GeSc2Te4 [I-4m2], (100) facet, 8.7 Å thick layer by DFT (PBEsol) → calculated bandgap energy 0.47 eV
SnZnPSb [Cc], (010) facet, 12.7 Å thick layer by vdW-DF-cx → valence band maximum below the vacuum level 4.86 eV
Nb-Ru-Rh-Al compound NbRu2RhAl2 [P4mm], (110) facet, 8.6 Å thick layer by DFT (PBEsol) → workfunction 4.68 eV
Ta-Al compound TaAl [I41/amd] by hybrid DFT (HSE06) → DOS within ~0.2 eV of E_F 0.437 states/eV per atom, ⟨v_F⟩ 6.222 10⁵ m/s
AlZnNO [Pca21] by mBEEF → optical transition energy (median) 9.742 eV
Ba3Au2Ge4 (barium gold germanide), slab cut parallel to the (001) plane, approximately 9 Å thick, indexed in the unit cell of the ordered structure by hybrid DFT (HSE06) → calculated bandgap energy 0.00 eV
Ga2SeSTe [Cc] by PET-MAD-S 1.6 (machine-learned potential) → E_f -0.68 eV/atom
Ti4C3O [R-3m], (11-20) facet, 7.6 Å thick layer by MS0 → DOS within ~0.2 eV of E_F 0.328 states/eV per atom
RbKCaH4 (rubidium potassium calcium hydride) [I4mm] by HSE12s → calculated bandgap energy 4.50 eV
W-Ru-Ni-Pt compound W4Ru6NiPt [P1] by optB88-vdW → DOS within ~0.4 eV of E_F 1.023 states/eV per atom
In5Ge (indium germanide), slab cut parallel to the (010) plane, thickness ≈ 8 Å by DFT (r2SCAN) → workfunction 3.88 eV
LaPdGa [P31m], In substituting for Ga, 1 in 9 by DFT (PBEsol) → DOS within ~0.4 eV of E_F 0.621 states/eV per atom
HgCd2C3N6 [C2/m] by hybrid DFT (HSE06) (remark: doubtful: the cell and its end members may not have kept one structure) → alloy formation enthalpy from the R-3m parent compounds CdCN2 and HgCN2 -0.228 meV/atom
SrFeCoSi2 (strontium iron cobalt silicide) [I-4m2] by HISS → DOS within ~0.2 eV of E_F 0.347 states/eV per atom
strontium peroxide (SrO2) [Cmcm], Na(Sr), 1/16 substitution by DFT (r2SCAN) → ΔE_sub 4.20 eV
manganese disilicide (MnSi2) [I4/mmm], (001) facet, 14.6 Å thick layer by HISS → magnetization M 0.74 Bohr magnetons per atom
NaAg2Cl3 (sodium silver chloride) [I4/mmm], (110) facet, 11.0 Å thick layer by hybrid DFT (HSE06) → calculated bandgap energy 3.21 eV
CsLiMnTe2 (cesium lithium manganese telluride) [I-4m2], Ga(Mn), 1/5 substitution by hybrid DFT (HSE06) (remark: not the ground state) → ΔE_sub 1.39 eV
InAg2BSe4 [I-4], Ga(In), 1/4 substitution by hybrid DFT (HSE06) → unit-cell edge length a 5.924 Å, unit cell dimension c 10.56 Å, mean distance between the dopant and its 4 nearest neighbours 2.449 Å, change in average atomic volume -1.625 %
SrBi2O6 [P-31m], Ru substituting for Bi, 12.5% Ru by DFT (PBEsol) → calculated energy gap between occupied and unoccupied states 0.335 eV
Co-Ga compound Co2Ga3 [P-3m1], Ga(Co) (q = 0), Ga-rich environment, 30 atoms per supercell by hybrid DFT (HSE06) (remark: doubtful: it includes the strain energy of another functional's geometry) → E_f -0.80 eV
InZr4C2S [P-6m2], (11-20) facet, 8.4 Å thick layer by WC (remark: doubtful: it includes the strain energy of another functional's geometry) → specific surface energy 2.35 J/m2
Ag-Cu-Au-Sn compound AgCuAu2Sn2 [Cmme], (010) facet, 6.6 Å thick layer by DFT (PBEsol) (remark: doubtful) → DOS within ~0.2 eV of E_F 0.317 states/eV per atom
Mg-Y-In compound MgY2In9 [P4/mmm], V(Y) (q = 0), supercell of 24 atoms by DFT (PBEsol) → DOS within ~0.4 eV of E_F 0.463 states/eV per atom
Al3GaN3P [Cm], Si(Ga), 1/4 substitution by DFT (PBEsol) → DOS within ~0.4 eV of E_F 0.091 states/eV per atom
Mn-Cu-Zn compound MnCuZn6 [P4/mmm], Cr(Mn), 1/4 substitution by DFT (r2SCAN) → ΔE_sub 0.36 eV
Ti-Au-In compound Ti5AuIn4 [P4/mmm], (101) facet, 11.7 Å thick layer by OFR2 (remark: doubtful: it includes the strain energy of another functional's geometry) → specific surface energy 1.66 J/m2
ordered Hg0.4Zn0.6S0.4Te0.6 [Imm2] by DFT (r2SCAN) → unit-cell edge length a 4.229 Å, b-axis lattice constant 4.266 Å, unit cell dimension c 30.22 Å, crystal density 6.361 g/cm³, mean nearest-neighbour distance 2.556 Å, minimum interatomic distance 2.416 Å
TiSn2Pt2Se10 (titanium tin platinum selenide) [P3m1], V(Sn) (q = 0) (site 1 of 2), 45-atom host supercell, chemical potentials taken from the elemental phases by MACE-MPA-0 (machine-learned potential) (remark: doubtful: it includes the strain energy of another functional's geometry) → E_f 2.30 eV
Cd2MgSSe2 [Cm], Te(Se) (site 4 of 4), 1/12 substitution by DFT (PBEsol) → ΔE_sub 0.70 eV
tetragonal cesium pertechnetate, (001) facet, 7.0 Å thick layer by hybrid DFT (HSE06) → calculated min. direct gap 5.371 eV
NaFeP (sodium iron phosphide) [P4/nmm], (101) facet, 16.4 Å thick layer by optPBE-vdW (remark: doubtful: it includes the strain energy of another functional's geometry) → specific surface energy 1.24 J/m2